Simulation summary

According to r2SCAN meta-GGA, the 99Ru Mössbauer parameters of tetragonal Zr$_2$RuIr$_3$Si$_4$ (P-4m2, no. 115) has an isomer shift against Ru metal (Ru) of -0.30 mm/s, a quadrupole coupling (Ru) of 0.49 mm/s, a field gradient Vzz (Ru) of 6.34 ×10²¹ V/m² and a field gradient's asymmetry (Ru) of 0.00. According to r2SCAN meta-GGA, the 99Ru Mössbauer parameters of rhombohedral Sc$_2$RuAl$_3$ (R-3m, no. 166) has an isomer shift against Ru metal (Ru) of -0.27 mm/s, a quadrupole coupling (Ru) of 0.12 mm/s, a field gradient Vzz (Ru) of 1.57 ×10²¹ V/m² and a field gradient's asymmetry (Ru) of 0.00.